* 2H-molybdenum disulfide, S-site C, 2H polytype, at the measured lattice, charge 0, atom: S with 3 Mo at 2.44 Å and 1 C at 2.54 Å, 2.5 Å from the defect: PBEsol ΔSCF on r2SCAN geometries (remark: such values missed their lab check, which had only other elements) S 2p core-level binding energy shift from the defect-free crystal -0.08 eV
* 2H-WS2 (P63/mmc), N on S's site next to interstitial H, 2H polytype, at the measured lattice, charge 0, atom: S with 3 W at 2.40 to 2.42 Å, 3.1 Å from the defect: HSE06 ΔSCF on r2SCAN geometries (remark: such values missed their lab check, which had only other elements) S 2p core-level binding energy shift from the defect-free crystal -0.04 eV
* α-quartz SiO2 (P3221), F on O's site next to S on O's site, charge -1, atom: S with 2 Si at 2.03 to 2.30 Å and 1 O at 2.62 Å, part of the defect: HSE06 ΔSCF on r2SCAN geometries (remark: such values missed their lab check, which had only other elements) S 2p core-level binding energy shift relative to substitutional S on the O site in charge state 0 -2.17 eV